DFT results

a-InGaZnO4 cooled at a rate of 270 × 10¹² K/s, In atom (with a share of the trapped electrons; neighbours O at 2.09, 2.23, 2.31 and 2.59 Å; nearest metal Zn at 2.50 Å; 4.33 Å from the defect) at interstitial H (charge -1; as a hydroxyl; nearest metals Ga at 2.5 Å, Zn at 2.6 Å, Ga at 2.6 Å, In at 2.8 Å and Ga at 3.0 Å) by LAK on r2SCAN geometries (remark: such values missed their lab check, which had only other elements; a learned potential made the glass; metals trap two of the electrons, and in HSE06 such forms are almost never as stable as charge +1; includes a lasting rearrangement of the glass) => ¹¹⁵In quadrupolar coupling constant C_Q -478 MHz, ηQ 0.18